Relaxed structures from a DFT study of Zr on W's site at the 1/2⟨111⟩ 71° mixed dislocation in W (Im-3m)

They can include metastable forms and reference structures, such as a clean host or a free molecule. Learned potentials proposed many of the starting structures, and made any amorphous part.

The defect in the dipole's cell (W608Zr), relaxed in PBEsol with the first 417 atoms held:
609
Lattice="37.532 0 -0.4553 1.2473 31.2353 0.4388 0 0 8.1959" pbc="T T T"
W 36.922 8.81 -0.157
W 33.022 10.916 -0.154
W 36.726 13.341 -0.213
W 25.342 1.913 -0.13
W 33.29 2.059 -0.055
W 29.279 4.149 -0.1
W 21.42 4.219 -0.142
W 37.208 4.397 -0.07
W 25.363 6.362 -0.116
W 33.159 6.452 -0.11
W 17.566 6.561 -0.118
W 29.231 8.595 -0.12
W 21.526 8.669 -0.101
W 25.385 10.83 -0.106
W 17.797 11.057 -0.054
W 21.614 13.177 -0.065
W 37.399 0.061 0.01
W 13.908 8.953 -0.039
W 6.756 9.249 0.12
W 10.371 11.446 0.058
W 6.653 13.708 0.131
W 2.994 11.273 0.212
W 22.564 31.059 0.244
W 3.523 6.744 0.343
W 3.838 2.419 0.469
W 7.911 0.322 0.568
W 7.907 4.784 0.565
W 15.943 0.062 0.672
W 20.04 2.066 0.737
W 11.978 2.424 0.666
W 35.546 11.012 0.735
W 27.98 1.911 0.811
W 24.043 4.155 0.781
W 31.907 4.207 0.823
W 16.131 4.413 0.751
W 27.957 6.356 0.797
W 20.171 6.474 0.792
W 35.771 6.537 0.798
W 12.288 6.76 0.789
W 24.091 8.611 0.802
W 31.803 8.641 0.783
W 16.423 8.842 0.838
W 27.934 10.818 0.79
W 20.313 10.959 0.836
W 35.968 2.169 0.872
W 12.826 11.303 0.92
W 16.62 13.393 0.892
W 16.709 17.959 0.935
W 9.076 9.259 1.008
W 9.16 13.718 0.997
W 12.926 15.843 0.955
W 9.161 18.182 1.005
W 5.337 20.39 1.029
W 12.977 20.359 0.983
W 16.852 22.491 0.982
W 9.16 22.655 1.008
W 13.052 24.835 1.013
W 5.264 24.85 1.003
W 17.036 26.93 1.043
W 9.16 27.111 1.008
W 5.193 29.272 0.968
W 13.122 29.267 1.047
W 5.451 11.428 1.072
W 1.678 13.475 1.123
W 5.385 15.907 1.051
W 1.912 8.925 1.174
W 2.36 4.516 1.311
W 6.277 6.861 1.318
W 2.561 0.18 1.399
W 6.558 2.53 1.437
W 10.575 0.283 1.526
W 14.682 2.297 1.61
W 10.719 4.663 1.593
W 37.92 15.684 1.569
W 22.698 1.971 1.667
W 30.627 1.967 1.747
W 26.66 4.128 1.707
W 18.784 4.309 1.671
W 34.549 4.293 1.742
W 22.768 6.404 1.702
W 30.556 6.389 1.712
W 14.949 6.658 1.708
W 26.66 8.584 1.707
W 18.968 8.748 1.732
W 34.368 8.715 1.682
W 30.483 10.849 1.685
W 22.843 10.88 1.731
W 11.452 9.096 1.848
W 15.3 11.17 1.795
W 19.111 13.28 1.779
W 15.421 15.735 1.838
W 7.911 11.514 1.931
W 11.654 13.638 1.864
W 7.902 15.95 1.929
W 11.69 18.141 1.892
W 15.507 20.279 1.878
W 7.886 20.421 1.924
W 4.017 22.598 1.932
W 11.729 22.629 1.912
W 15.649 24.765 1.923
W 7.863 24.883 1.917
W 3.912 27.032 1.891
W 11.777 27.084 1.933
W 7.839 29.327 1.903
W 4.376 9.074 2.019
W 4.16 13.613 1.998
W 4.102 18.114 1.963
W 15.78 29.173 1.978
W 19.877 31.177 2.043
W 0.517 11.131 2.072
W 0.861 6.637 2.158
W 35.952 31.177 2.249
W 5.245 0.282 2.342
W 1.129 2.289 2.257
W 5.096 4.655 2.27
W 9.261 2.533 2.429
W 13.256 0.18 2.469
W 17.369 2.176 2.541
W 9.531 6.867 2.54
W 36.726 13.341 2.519
W 25.342 1.913 2.602
W 29.279 4.149 2.632
W 21.42 4.219 2.59
W 13.451 4.529 2.555
W 25.363 6.362 2.616
W 33.159 6.452 2.622
W 17.566 6.561 2.614
W 29.231 8.595 2.612
W 21.526 8.669 2.631
W 36.922 8.81 2.575
W 25.385 10.83 2.626
W 33.022 10.916 2.578
W 37.399 0.061 2.742
W 33.29 2.059 2.677
W 37.208 4.397 2.662
W 13.908 8.953 2.693
W 17.797 11.057 2.678
W 21.614 13.177 2.667
W 14.137 13.515 2.74
W 17.91 15.619 2.723
W 10.371 11.446 2.79
W 10.42 15.925 2.807
W 14.206 18.062 2.78
W 6.628 18.173 2.849
W 18.023 20.182 2.768
W 10.435 20.409 2.82
W 6.588 22.644 2.835
W 14.294 22.57 2.815
W 18.254 24.677 2.832
W 2.66 24.786 2.824
W 10.456 24.877 2.831
W 6.541 27.09 2.815
W 2.529 29.18 2.769
W 10.478 29.326 2.844
W 6.756 9.249 2.852
W 2.994 11.273 2.944
W 6.653 13.708 2.863
W 2.88 15.809 2.904
W 2.798 20.323 2.869
W 14.401 27.02 2.856
W 18.451 29.062 2.905
W 22.564 31.059 2.976
W 3.523 6.744 3.075
W 3.838 2.419 3.201
W 7.911 0.322 3.3
W 7.907 4.784 3.297
W 15.943 0.062 3.404
W 11.978 2.424 3.398
W 27.98 1.911 3.543
W 20.04 2.066 3.469
W 24.043 4.155 3.513
W 16.131 4.413 3.483
W 27.957 6.356 3.529
W 20.171 6.474 3.524
W 35.771 6.537 3.53
W 12.288 6.76 3.521
W 24.091 8.611 3.534
W 31.803 8.641 3.515
W 27.934 10.818 3.522
W 35.546 11.012 3.467
W 35.968 2.169 3.604
W 31.907 4.207 3.555
W 16.423 8.842 3.57
W 20.313 10.959 3.568
W 16.62 13.393 3.624
W 9.076 9.259 3.741
W 12.826 11.303 3.652
W 9.16 13.718 3.729
W 12.926 15.843 3.687
W 16.709 17.959 3.667
W 9.161 18.182 3.737
W 12.977 20.359 3.715
W 16.852 22.491 3.714
W 9.16 22.655 3.74
W 13.052 24.835 3.745
W 5.264 24.85 3.735
W 9.16 27.111 3.74
W 5.193 29.272 3.7
W 5.451 11.428 3.804
W 5.385 15.907 3.783
W 5.337 20.39 3.761
W 17.036 26.93 3.775
W 13.122 29.267 3.779
W 1.912 8.925 3.906
W 1.678 13.475 3.855
W 2.36 4.516 4.043
W 6.277 6.861 4.05
W 2.561 0.18 4.131
W 6.558 2.53 4.169
W 10.576 0.283 4.258
W 14.682 2.297 4.342
W 10.719 4.663 4.325
W 37.92 15.684 4.301
W 22.698 1.971 4.399
W 26.66 4.128 4.439
W 18.784 4.309 4.403
W 22.768 6.404 4.434
W 30.556 6.389 4.444
W 14.949 6.658 4.44
W 26.66 8.584 4.439
W 34.368 8.715 4.414
W 30.483 10.849 4.417
W 30.627 1.967 4.479
W 34.549 4.293 4.474
W 18.968 8.748 4.464
W 22.843 10.88 4.463
W 15.3 11.17 4.526
W 19.111 13.28 4.511
W 11.452 9.096 4.58
W 11.655 13.638 4.596
W 15.421 15.735 4.57
W 11.69 18.141 4.624
W 15.507 20.279 4.61
W 11.729 22.629 4.644
W 7.863 24.883 4.649
W 3.912 27.032 4.623
W 7.839 29.327 4.635
W 7.911 11.514 4.663
W 4.16 13.613 4.73
W 7.902 15.95 4.661
W 4.102 18.114 4.695
W 7.886 20.421 4.656
W 4.017 22.598 4.664
W 15.649 24.765 4.655
W 11.777 27.084 4.665
W 15.78 29.173 4.71
W 4.376 9.074 4.751
W 0.517 11.131 4.804
W 19.877 31.177 4.775
W 0.861 6.637 4.89
W 1.129 2.289 4.989
W 5.096 4.655 5.002
W 35.952 31.177 4.981
W 5.245 0.282 5.074
W 13.256 0.18 5.201
W 9.261 2.533 5.161
W 25.342 1.913 5.334
W 17.369 2.176 5.273
W 21.42 4.219 5.322
W 13.451 4.529 5.287
W 25.363 6.362 5.348
W 17.566 6.561 5.346
W 9.53 6.866 5.272
W 29.231 8.595 5.344
W 36.922 8.81 5.307
W 33.022 10.916 5.31
W 36.726 13.341 5.251
W 33.29 2.059 5.409
W 29.279 4.149 5.364
W 37.207 4.397 5.394
W 33.159 6.452 5.354
W 21.526 8.669 5.363
W 13.908 8.953 5.425
W 25.385 10.83 5.358
W 17.797 11.057 5.41
W 21.614 13.177 5.399
W 37.399 0.061 5.474
W 10.371 11.446 5.522
W 14.137 13.515 5.472
W 17.91 15.619 5.455
W 10.42 15.925 5.539
W 14.206 18.062 5.511
W 18.023 20.182 5.5
W 14.294 22.57 5.547
W 6.541 27.09 5.547
W 2.529 29.18 5.501
W 6.756 9.249 5.584
W 6.653 13.708 5.595
W 2.88 15.809 5.636
W 6.628 18.173 5.581
W 2.798 20.323 5.601
W 10.435 20.409 5.552
W 6.588 22.644 5.567
W 18.254 24.677 5.564
W 2.66 24.786 5.556
W 10.456 24.877 5.563
W 14.401 27.02 5.588
W 18.451 29.062 5.637
W 10.478 29.326 5.576
W 2.994 11.273 5.676
W 22.564 31.059 5.708
W 3.523 6.744 5.807
W 3.838 2.419 5.933
W 7.911 0.322 6.032
W 7.907 4.784 6.029
W 15.943 0.062 6.136
W 11.978 2.424 6.13
W 20.04 2.066 6.201
W 24.043 4.155 6.245
W 16.131 4.413 6.215
W 31.803 8.641 6.246
W 35.546 11.012 6.199
W 27.98 1.911 6.275
W 35.968 2.169 6.336
W 31.907 4.207 6.287
W 27.957 6.356 6.261
W 20.171 6.474 6.256
W 35.771 6.537 6.262
W 12.288 6.76 6.253
W 24.091 8.611 6.266
W 16.423 8.842 6.302
W 27.934 10.818 6.254
W 20.313 10.959 6.3
W 12.826 11.303 6.384
W 16.62 13.393 6.356
W 12.926 15.843 6.419
W 16.709 17.959 6.399
W 12.977 20.359 6.447
W 16.852 22.491 6.446
W 5.193 29.272 6.432
W 9.076 9.26 6.472
W 5.451 11.428 6.536
W 9.16 13.718 6.46
W 5.385 15.907 6.515
W 9.161 18.182 6.469
W 5.337 20.39 6.493
W 9.16 22.655 6.472
W 13.052 24.835 6.477
W 5.264 24.85 6.467
W 17.036 26.93 6.507
W 9.16 27.111 6.472
W 13.122 29.267 6.511
W 1.912 8.925 6.638
W 1.678 13.475 6.587
W 2.36 4.516 6.775
W 6.277 6.861 6.782
W 2.561 0.18 6.863
W 6.558 2.53 6.901
W 10.575 0.283 6.99
W 37.92 15.684 7.033
W 22.698 1.971 7.132
W 14.682 2.297 7.074
W 18.784 4.309 7.135
W 10.719 4.663 7.057
W 34.368 8.715 7.146
W 30.483 10.849 7.149
W 30.627 1.967 7.211
W 26.66 4.128 7.171
W 34.549 4.293 7.206
W 22.768 6.404 7.166
W 30.556 6.389 7.176
W 14.949 6.658 7.172
W 26.66 8.584 7.171
W 18.968 8.748 7.196
W 22.843 10.88 7.195
W 19.111 13.28 7.243
W 11.452 9.096 7.312
W 15.3 11.17 7.259
W 11.654 13.638 7.328
W 15.421 15.735 7.302
W 15.507 20.279 7.342
W 7.911 11.514 7.395
W 7.902 15.95 7.393
W 4.102 18.114 7.427
W 11.69 18.141 7.356
W 7.886 20.421 7.388
W 4.017 22.598 7.396
W 11.729 22.629 7.376
W 15.649 24.765 7.387
W 7.863 24.883 7.381
W 3.912 27.032 7.355
W 11.777 27.084 7.397
W 15.78 29.173 7.442
W 7.839 29.327 7.367
W 4.376 9.074 7.483
W 0.517 11.131 7.536
W 4.16 13.613 7.462
W 19.877 31.177 7.507
W 0.861 6.637 7.622
W 1.129 2.289 7.721
W 5.096 4.655 7.734
W 35.952 31.177 7.713
W 5.245 0.282 7.806
W 13.256 0.18 7.933
W 9.261 2.532 7.893
W 17.369 2.176 8.005
W 13.451 4.529 8.019
W 9.531 6.866 8.004
W 14.137 13.515 8.204
W 17.91 15.619 8.187
W 14.206 18.062 8.244
W 18.023 20.182 8.232
W 2.529 29.18 8.234
W 10.42 15.925 8.271
W 6.628 18.173 8.313
W 2.798 20.323 8.333
W 10.435 20.409 8.284
W 6.588 22.644 8.299
W 14.294 22.57 8.279
W 18.254 24.677 8.296
W 2.66 24.786 8.288
W 10.456 24.877 8.295
W 14.401 27.02 8.32
W 6.541 27.09 8.279
W 10.478 29.326 8.308
W 2.88 15.809 8.368
W 18.451 29.062 8.369
W 29.193 13.065 -0.136
W 26.317 24.367 0.202
W 22.374 26.706 0.164
W 26.562 28.707 0.291
W 30.578 30.961 0.373
W 30.751 26.61 0.451
W 34.698 28.953 0.456
W 35.3 20.108 0.638
W 34.963 24.602 0.552
W 31.718 13.125 0.75
W 35.432 15.554 0.688
W 31.658 17.627 0.718
W 31.459 22.163 0.696
W 24.13 13.095 0.821
W 27.919 15.287 0.783
W 24.161 17.589 0.849
W 27.893 19.712 0.787
W 20.398 15.501 0.876
W 20.515 20.065 0.919
W 24.343 22.13 0.868
W 1.453 22.522 1.031
W 20.874 24.58 1.008
W 1.272 26.945 0.971
W 1.59 18.018 1.078
W 25.108 26.573 1.134
W 21.141 28.94 1.105
W 25.245 30.957 1.19
W 29.269 28.719 1.283
W 33.263 31.064 1.315
W 29.582 24.427 1.427
W 33.473 26.73 1.403
W 37.387 29.071 1.386
W 37.805 20.225 1.521
W 33.903 22.313 1.53
W 37.583 24.701 1.458
W 34.229 13.222 1.634
W 34.14 17.764 1.589
W 30.359 19.822 1.635
W 26.659 13.054 1.709
W 30.436 15.331 1.662
W 26.66 17.518 1.714
W 26.705 21.962 1.73
W 22.892 15.39 1.758
W 19.198 17.843 1.822
W 22.983 19.925 1.795
W 19.394 22.396 1.875
W 23.542 24.475 1.933
W 19.691 26.825 1.964
W 23.846 28.811 2.053
W 27.908 30.919 2.147
W 27.921 26.47 2.159
W 31.994 28.833 2.245
W 36.15 26.842 2.329
W 36.433 22.427 2.413
W 32.314 24.503 2.37
W 32.94 15.431 2.541
W 36.625 17.898 2.471
W 32.823 19.964 2.499
W 29.193 13.066 2.596
W 25.4 15.307 2.639
W 29.167 17.527 2.582
W 29.042 22.015 2.629
W 21.679 17.716 2.706
W 25.432 19.775 2.66
W 21.903 22.281 2.751
W 26.319 24.379 2.936
W 22.375 26.705 2.897
W 26.562 28.711 3.024
W 30.577 30.962 3.105
W 30.75 26.608 3.179
W 34.7 28.954 3.188
W 34.967 24.602 3.283
W 35.432 15.554 3.42
W 31.657 17.629 3.447
W 35.302 20.108 3.368
W 31.444 22.175 3.414
W 31.718 13.124 3.482
W 27.918 15.286 3.514
W 27.898 19.718 3.513
W 24.13 13.095 3.554
W 20.398 15.501 3.607
W 24.161 17.588 3.579
W 20.513 20.064 3.65
W 24.349 22.13 3.599
W 20.874 24.581 3.739
W 1.273 26.945 3.703
W 1.59 18.018 3.81
W 1.451 22.522 3.763
W 21.141 28.94 3.837
W 25.111 26.571 3.867
W 25.245 30.957 3.922
W 29.27 28.719 4.014
W 33.264 31.064 4.048
W 29.569 24.415 4.121
W 33.472 26.731 4.135
W 37.387 29.071 4.118
W 37.584 24.701 4.191
W 34.139 17.764 4.322
W 37.806 20.225 4.255
W 33.91 22.315 4.261
W 26.66 13.054 4.441
W 34.229 13.222 4.367
W 30.436 15.332 4.395
W 26.658 17.513 4.446
W 30.364 19.814 4.367
W 26.713 21.962 4.448
W 22.892 15.389 4.491
W 22.982 19.925 4.527
W 19.198 17.843 4.554
W 19.394 22.396 4.607
W 23.546 24.474 4.665
W 19.691 26.825 4.696
W 23.844 28.812 4.785
W 27.923 26.473 4.889
W 27.909 30.919 4.88
W 31.997 28.838 4.975
W 36.431 22.427 5.145
W 32.321 24.503 5.097
W 36.15 26.842 5.06
W 36.625 17.897 5.202
W 32.826 19.969 5.224
W 29.193 13.066 5.328
W 32.94 15.43 5.272
W 29.162 17.526 5.309
W 29.049 22.023 5.291
W 25.4 15.308 5.37
W 21.679 17.717 5.437
W 25.434 19.77 5.383
W 21.896 22.28 5.481
W 22.375 26.705 5.628
W 26.346 24.37 5.673
W 26.561 28.708 5.756
W 30.577 30.963 5.837
W 30.753 26.612 5.907
W 34.699 28.954 5.92
W 34.966 24.602 6.016
W 35.302 20.108 6.101
W 31.439 22.172 6.136
W 31.718 13.125 6.214
W 27.919 15.285 6.247
W 35.432 15.555 6.152
W 31.654 17.634 6.18
W 27.906 19.724 6.243
W 24.13 13.095 6.286
W 20.398 15.501 6.34
W 24.16 17.589 6.312
W 24.341 22.129 6.325
W 20.513 20.064 6.383
W 1.273 26.945 6.436
W 1.591 18.017 6.543
W 1.452 22.522 6.496
W 20.874 24.581 6.472
W 25.112 26.569 6.596
W 21.14 28.94 6.569
W 29.268 28.719 6.747
W 25.244 30.956 6.655
W 29.606 24.47 6.804
W 33.265 31.065 6.78
W 37.584 24.7 6.923
W 33.472 26.727 6.868
W 37.387 29.071 6.85
W 37.805 20.226 6.986
W 33.908 22.314 6.993
W 34.23 13.221 7.099
W 30.435 15.333 7.126
W 34.138 17.765 7.053
W 30.368 19.804 7.092
W 26.66 13.055 7.173
W 22.892 15.389 7.222
W 26.657 17.512 7.177
W 26.661 21.933 7.163
W 19.198 17.843 7.286
W 22.983 19.924 7.258
W 19.392 22.396 7.34
W 23.542 24.474 7.397
W 19.691 26.825 7.428
W 23.844 28.812 7.516
W 27.922 26.467 7.625
W 27.909 30.919 7.612
W 31.993 28.831 7.708
W 32.309 24.498 7.832
W 36.151 26.842 7.793
W 36.625 17.897 7.935
W 36.429 22.427 7.878
W 32.939 15.433 8.003
W 29.164 17.528 8.044
W 32.822 19.967 7.958
W 25.4 15.309 8.103
W 25.432 19.772 8.121
Zr 29.008 22.09 8.052
W 21.678 17.716 8.17
W 21.903 22.281 8.214
